* a-HfO2 (6.7 OH/nm²), dichlorobis(cyclopentadienyl)hafnium adsorbed on a full inhibitor layer of acetylacetone (enol) (bound by Hacac + OH* → C5H7O2* + H2O; 3.3 per nm²), less one molecule per cell,, 1.19 nm² surface unit cell: rev-vdW-DF2//r²SCAN+rVV10 (remark: not checked against measurements; one patch of a glass that a learned potential made) non-dissociative adsorption energy (negative if bound) -0.59 eV
* the gas-phase dissociative ionization e⁻ + MoCp2Cl → MoCp2 + Cl⁺ + 2 e⁻: B2GP-PLYP-D3(BJ)//ωB97X-D3(BJ) (remark: not checked against measurements) thermodynamic energy threshold E_thr at 0 K 16.52 eV
* reaction Ir(Cp)* + O* → Ir* + cyclo[CH(O)CHCHCHCH]* on Ir(111): rev-vdW-DF2 (remark: the saddle is only one stage's, and another may be higher; a much lower path may exist; DFT didn't follow the whole path) d(Ir–C) at the transition state for the bond being cleaved 2.07 Å, dTS(C-O), forming bond 1.85 Å, ν_imag of the transition state (magnitude, slab frozen) 410 cm⁻¹, net QTAIM charge on the adsorbate in the transition state -0.75 e, zero-point energy correction to the forward activation energy -0.07 eV
* oxidation of the Ge–Si bond in the SiGe cluster model GeH2(SiH3)-SiH3 by HO2⁻ in water, 1 further explicit water, etchant at 1 mol/L, multistep oxidation: ωB97M-V/SMD//B3LYP-D4 (remark: this method missed its lab check; the change with temperature is unreliable; with so few waters the separated reactants lie too high, so the etchant seems too reactive; ωB97M-V's barriers for Ge and SiGe are far above those from measured etch rates) effective activation Gibbs energy at 80 °C (maximum rise above the lowest preceding minimum, reactants included) 42.2 kJ/mol, log10 of the reaction rate per bond in 1/s from the Eyring equation at 80 °C with 1 M etchant 6.6